Calculated properties

We ran HSE06 on r2SCAN geometries on a Ga atom (bonded to 4 O; 3.66 Å from the defect) at interstitial H (charge -1; as a hydroxyl; nearest metals In at 2.6 Å, In at 2.6 Å, In at 3.2 Å, Ga at 3.2 Å and In at 3.3 Å) in a-InGaO (In:Ga = 3:1) (remark: such values missed their lab check; a learned potential made the glass; it may ionize in a larger cell; metals trap two of the electrons, and in HSE06 such forms are almost never as stable as charge +1) and found that its NQCC C_Q for Ga-71 is -15.1 MHz.
We ran DFT-r2SCAN on the N interstitial at the (111) twin boundary of MnP-type NiSi (solute concentration per unit boundary area: 0.88 nm⁻²) (remark: not checked against measurements) and found that its minimum E_seg with respect to an equivalent bulk NiSi site (negative if bound) is -1.10 eV.
When the surface step cyclo[CH(SiH)CHCHCHCH]* → cyclo[CH(Si)CHCHCHCH]* + H* on the Ru/Si-terminated CsCl-type RuSi(110) surface is calculated with rev-vdW-DF2 (remark: not checked against measurements), the reaction energy at infinite separation of the adsorbed species is 0.35 eV.
We ran HSE06 on r2SCAN+rVV10 geometries on Sr in place of Al at the 180° domain wall on (10-10) in wurtzite AlN (the zigzag inversion boundary IDB*, charge -1, one defect per 93 Å² of wall) (remark: not checked against measurements; uncorrected for its images' field, which can attract the wall) and found that its energy difference between the two domains (absolute value) is 0.000 eV.
When dissolved Al in tantalum carbide in Fm-3m (chemical-potential range limited by precipitation of the pure elements or by vacancies forming spontaneously, without other compounds as competing phases) is calculated with optB86b-vdW on r2SCAN geometries (remark: the same calculation in r2SCAN missed its lab check), the Ta-rich equilibrium activation enthalpy of diffusion via V_Ta, with its most stable site as the zero of energy is 8.22 eV, the activation energy for C-vacancy-mediated diffusion at equilibrium under Ta-rich conditions, referenced to the most stable site is 6.37 eV, the activation energy for Ta-vacancy-mediated diffusion at equilibrium under C-rich conditions, referenced to the most stable site is 7.62 eV and the C-rich equilibrium activation enthalpy of diffusion via V_C, with its most stable site as the zero of energy is 8.15 eV.
When substrate-free 1L 1T-PtSe2 containing an intralayer Se interstitial is calculated with DFT-HSE06 (remark: the same atoms are lower as another defect; the spin is unsure; such sites, shapes and spins missed their lab check), the total spin magnetisation (q = 0) is 0.0 μ_B.
We ran DFT-PBEsol on Pt5AgP in P4/mmm (r2SCAN-relaxed structure) (remark: the lattice has imaginary phonons at 295 K in one or more functionals) and found that its average Fermi velocity is 5.18 ×10⁵ m/s.
We ran DFT-r2SCAN on an O atom (bonded to 3 Ga; 3.74 Å from the defect) at an O vacancy holding one H (charge -1; as H on metal; the missing O was bonded to 3 Ga; nearest metals Ga at 1.7 Å, Ga at 1.8 Å, Ga at 2.5 Å, Ga at 3.0 Å and Ga at 3.7 Å) in Ga2O3 (amorphous) (remark: not checked against measurements; a learned potential made the glass; metals trap two of the electrons, and in HSE06 such forms are almost never as stable as charge +1; without the cell's charged background, about 0.2 eV higher per unit of positive charge; with the core hole its sign may differ) and found that its initial-state contribution to the O 1s binding energy shift from the average over O atoms in the defect-free film is -0.14 eV and its initial-state contribution to the O 1s binding energy shift, referenced to the same atom with no defect present is -0.32 eV.
When the Ga_Si–In_Si complex in silicon (charge -1, spin 1/2, about C3v symmetry, nucleus: Si with 4 Si at 2.34 to 2.36 Å, 6.19 Å from the atom with the most spin, mean of 3 alike) is calculated with DFT-HSE06 (remark: the isotropic part lacks core polarization), the eigenvalue of A(²⁹Si) closest to zero is -11.3 MHz, the ²⁹Si principal hyperfine coupling constant (intermediate in magnitude) is -11.8 MHz and the ²⁹Si HF tensor principal value A_ii (largest in magnitude) is -20.6 MHz.
We ran ωB97M-V//ωB97X-D3(BJ) on the gas-phase ligand-exchange reaction TiF4 + Si2H6 → TiHF3 + SiH3SiH2F (remark: not checked against measurements) and found that its reaction enthalpy ΔH_r (298 K) is 73.1 kJ/mol, its Gibbs free energy change for the reaction at 100 °C and 1 bar is 62.4 kJ/mol, its Gibbs free energy change for the reaction at 200 °C and 1 bar is 59.7 kJ/mol, its Gibbs free energy change for the reaction at 300 °C and 1 bar is 57.1 kJ/mol and its Gibbs free energy change for the reaction at 400 °C and 1 bar is 54.5 kJ/mol.
We ran ωB97X-D3(BJ) on gaseous GeBrI⁺ (doublet, cation of: bromoiodogermylene) and found that its Ge–Br interatomic distance is 2.216 Å, its Ge–I interatomic distance is 2.417 Å and its bromine–germanium–iodine angle is 121 °.
When the reaction MoCl5 → MoCl4* + Cl* at a full inhibitor layer of 2,2,6,6-tetramethyl-3,5-heptanedione (enol) (bound by Hthd → C11H19O2* + ½ H2; 1.3 per nm²), less one molecule per cell, on bare W(110) surface (cell footprint 1.48 nm²) is calculated with optB88-vdW//r2SCAN+rVV10 (remark: not checked against measurements; other bonds change too), the reaction energy from the separated reactants to the adsorbed products is -6.98 eV.
We ran DFT-r2SCAN on ZrAu4 in Pnma (r2SCAN structure, axes b < a < c) and found that its Sharvin conductance per unit area through the (111) plane is 0.379 ×10¹⁵ S/m².
We ran DFT-PBEsol on hafnium-alloyed rutile TiO2 containing 1 Hf in place of Ti per 8 formula units (single-domain (101) layer strained to match SnO2 in plane, P1 symmetry, axes labeled as in ideal rutile, cell shape and volume fixed, T = 0 K) (remark: the same calculation in r2SCAN+rVV10 missed its lab check; for one orientation of the dopants; the cell is polar, so this may be a frozen ferroelectric's response; undoped rutile TiO2 comes out much too soft) and found that its smallest principal static dielectric constant ε_s,min is 54.6, its principal static dielectric constant ε_2 (ε_1 ≤ ε_2 ≤ ε_3) is 79.2 and its static dielectric constant ε_s (largest principal component) is 165.
When the gas-phase reaction CH3CCN(CH3)CH3 → CH3CCNCH3 + CH3 is calculated with a collision-limit estimate on CCSD(T)//PBE0-D3(BJ) with Lindemann falloff (remark: not checked against measurements), the log k upper limit (base 10, k in s⁻¹) at 300 °C and 100 Pa N2 is -5.9.
When the yttrium–vacancy pair moving on the aluminum sublattice in sapphire (alumina) (path: the lowest for long-range travel, charge -3) is calculated with DFT-HSE06 (remark: a rival form or path lies close; not checked against measurements), the minimum eigenvalue of ΔP_ij = P_ij(saddle) − ⟨P_ij(ground state)⟩, averaged over orientations, P being the elastic dipole tensor (positive for expansion) is -12.7 eV, the middle principal value of the elastic dipole difference between the transition state and the orientational average of the ground state, positive for expansion is 9.9 eV and the ΔP_max, largest principal elastic dipole of the transition state after subtracting the orientation-averaged ground-state dipole (positive for dilatation of the crystal) is 26.9 eV.
We ran scalar-relativistic r2SCAN on a free pair of neutral selenium and krypton atoms (lowest-energy electronic state found) and found that its HOMO energy at 0.7 Å is -3.60 eV, its HOMO energy at 0.8 Å is -3.71 eV, its HOMO energy at 0.9 Å is -3.84 eV, its HOMO energy at 1 Å is -3.97 eV, its HOMO energy at 1.1 Å is -4.09 eV and its HOMO energy at 1.2 Å is -4.24 eV.
When the reaction cyclo[CCHCHCHCHCH]* → cyclo[CCCHCHCHCH]* + H* on Ru(10-11) is calculated with optB88-vdW//rev-vdW-DF2 (remark: not checked against measurements), the reaction energy at infinite separation of the adsorbed species is -0.19 eV.
When one K atom on free-standing monolayer 1T-ZrS2 with one S vacancy in the upper face is calculated with r2SCAN+rVV10 (remark: this method missed its lab check), the E_ads at the most favorable site, referenced to the isolated atom, positive for binding is 2.86 eV, the energy at the penetration transition state, referenced to the free atom is 1.33 eV, the energy at the most stable site relative to bulk K is -1.94 eV, the energy at the through-sheet saddle point with respect to bulk potassium is 2.25 eV, the ΔE at the most stable site, relative to an adatom on the defect-free sheet is 0.15 eV and the relative energy of the pass-through transition state (zero: adatom on pristine sheet) is 4.34 eV.
We ran DFT-r2SCAN on an O atom (bonded to 2 In and 1 Ga; 2.55 Å from the defect) at an O vacancy holding one H (charge -1; as H on metal; the missing O was bonded to 1 In and 2 Ga; nearest metals Ga at 2.0 Å, In at 2.1 Å, Ga at 2.2 Å, Ga at 2.6 Å and Ga at 3.4 Å) in a-In–Ga–Zn–O with cation ratio In:Ga:Zn = 2:3:1 (remark: not checked against measurements; a learned potential made the glass; it may ionize in a larger cell; metals trap two of the electrons, and in HSE06 such forms are almost never as stable as charge +1; without the cell's charged background, about 0.2 eV higher per unit of positive charge; with the core hole its sign may differ) and found that its initial-state contribution to the O 1s binding energy shift from the average over O atoms in the defect-free film is -0.57 eV and its initial-state contribution to the O 1s binding energy shift, referenced to the same atom with no defect present is 0.10 eV.
We ran DFT-r2SCAN on (Ca, Hf) co-doped layered hexagonal GaN with 16.7% Ca and 16.7% Hf on the cation sites, layers held flat (zero external stress, random alloy modelled by one Ga32Ca8Hf8N48 SQS) (remark: not checked against measurements) and found that its a-axis lattice parameter is 3.500 Å and its lattice constant c is 4.693 Å.
When the aqueous half-reaction [Fe(OH)(H2O)5]²⁺ + H⁺ + e⁻ ⇌ [Fe(H2O)6]²⁺ is calculated with ωB97M-V/SMD//B3LYP-D4 with 12 explicit outer waters (remark: the method's mean absolute error on like measurements is 0.19 V), the standard electrode potential relative to the standard hydrogen electrode (SHE) is 1.13 V.
We ran transition-state theory on r2SCAN on r2SCAN+rVV10 geometries on one Ar atom in threefold-coordinated (sp²) amorphous BN (remark: not checked against measurements; the glass is a bond-switching model; uncertain by an order of magnitude or more; a real film may be far more permeable; in some cells counted from a lower form of the glass, or one of the path's saddles is unconfirmed, so the barrier may be too low) and found that its 5-cell median of log₁₀ permeability at 25 °C in the dilute limit, with permeability in mol·m/(m²·s·Pa) is -77.0, its 5-cell median of log₁₀ permeability at 200 °C in the dilute limit, with permeability in mol·m/(m²·s·Pa) is -53.7 and its 5-cell median of log₁₀ permeability at 400 °C in the dilute limit, with permeability in mol·m/(m²·s·Pa) is -41.9.
We ran RPBE on a single Cu adatom at a B-type step on Cu(111) with Zn in every other edge site (remark: the same calculation in r2SCAN+rVV10 missed its lab check on barriers; the added element's arrangement is assumed) and found that its activation energy for adatom hopping on the upper terrace is 0.051 eV, its diffusion barrier for hopping along the lower step edge is 0.319 eV, its barrier for adatom descent by rolling over the step edge, from the upper-edge site is 0.438 eV, its ES barrier for descent by hopping, E_saddle(step) − E_saddle(terrace) is 0.362 eV, its E_a for step descent by exchange (initial state at the upper step edge) is 0.130 eV and its Ehrlich–Schwoebel barrier for exchange (step-descent saddle energy minus terrace saddle energy) is 0.055 eV.
We ran PBE0-D3(BJ)//ωB97X-D3(BJ) on the gas-phase dissociative ionization e⁻ + Si(NH2)(NMe2)2 → Si(NH2)(NMe2) + NMe2⁺ + 2 e⁻ (remark: not checked against measurements; a ground state's spin is unsure; the ion is taken intact, though it has a lower isomer) and found that its 0 K thermochemical limit for the reaction is 10.57 eV.
When the reaction SiClOH* → OH* + SiCl* on Mo/Si-terminated tetragonal MoSi2(110) is calculated with optB88-vdW//rev-vdW-DF2 (remark: not checked against measurements), the reaction energy at infinite separation of the adsorbed species is 0.20 eV.
When a near-interface oxygen vacancy at Al2O3/4H-SiC(0001) (0.8 Å into the amorphous Al2O3 from interface 1, the Si face, (0001), of 4H-SiC against Al2O3, at a site bonded to 1 Al + 1 Si) is calculated with DFT-r2SCAN (remark: one site in one model; shallow levels aren't counted; includes a wider rearrangement of the stack; a lower structure may be missing), the thermodynamically stable charge state with E_F at the 4H-SiC valence band maximum is 2 e and the stable defect charge in the n-type limit (E_F = E_CBM) of 4H-SiC is 0.00 e.
When the gas-phase dissociation SiH2MeCl → SiH2Me + Cl is calculated with ωB97M-V//ωB97X-D3(BJ) (remark: not checked against measurements), the bond dissociation energy at 0 K is 4.87 eV.
When a Si atom (bonded to 1 O at 1.67 Å and 3 Si at 2.35 to 2.37 Å; 4.4 Å from the defect's centre; 0.6 Å into the Si from the interface) at interstitial H (charge -1; 4.5 Å into the Si from the interface) in a stack of SiO2 on Si(110) is calculated with r2SCAN ΔSCF on HSE06 geometries (remark: atoms' shifts narrowly missed their lab check; one small model of the interface; the frozen core made Si's shifts 12% too large in test molecules), the Si 2p binding energy shift with respect to the same atom without the defect is -0.36 eV.
When Al_Ge in tetragonal germanium dioxide is calculated with DFT-HSE06 (remark: a further charge may be stable; not checked against measurements), the maximum stable charge state, q_max is 0.00 e and the lowest thermodynamically stable charge state is -1 e.
When the In_Hf–V_O complex in m-hafnium oxide (charge -2, spin 1/2, on the O site with 3 Hf at a mean 2.08 Å, about C1 symmetry, nucleus: Hf with 6 O at 2.10 to 2.24 Å, with the most spin) is calculated with DFT-HSE06 (remark: hardly checked against measurements for such a metal; the orbital term is left out, and may be large; the isotropic part lacks core polarization), the ¹⁷⁷Hf A-tensor eigenvalue of smallest magnitude is -11.4 MHz, the intermediate-magnitude principal value of the ¹⁷⁷Hf hyperfine tensor is -29.3 MHz and the largest-magnitude principal value of the ¹⁷⁷Hf hyperfine tensor is -46.2 MHz.
We ran harmonic transition-state theory on optB88-vdW//rev-vdW-DF2 on the reaction cyclo[C(CCH)CHCH(O)CHCHCH]* → cyclo[C(CC)CHCH(O)CHCHCH]* + H* on Mo(111) (remark: the same calculation in rev-vdW-DF2 missed its lab check on barriers) and found that its log10 of the forward rate coefficient in s⁻¹ at 200 °C is 10.5, its log10 of the forward rate coefficient in s⁻¹ at 300 °C is 11.0, its log10 of the forward rate coefficient in s⁻¹ at 400 °C is 11.4 and its log10(k_rev/s⁻¹) at 300 °C, per site at unit coverages is 4.7.